First-principles data

TiSiGe in F222 by DFT-PBEsol => theoretical electronic band gap 0.00 eV
GeSi₄C₅ in I4̄ by DFT-PBEsol => theoretical direct gap Eg,dir 1.964 eV
Mg₂Sr in I4/mmm by optB88-vdW => theoretical electronic band gap 0.00 eV
CdAgZn2 in Fm-3m by DFT-PBE => cell volume per atom 16.6 A^3/atom